DFT results

- low-density a-InGaZnO4 (ρ = 4.75 g/cm³), Ga atom (bonded to 4 O; 2.58 Å from the defect) at an O vacancy (charge +2; the missing O was bonded to 1 In and 2 Ga; nearest metals In at 2.5 Å, Ga at 2.6 Å, Ga at 2.8 Å, Zn at 3.3 Å and Zn at 3.3 Å): LAK on r2SCAN geometries (remark: such values missed their lab check; a learned potential made the glass) nuclear quadrupole coupling constant C_Q of ⁷¹Ga 27.0 MHz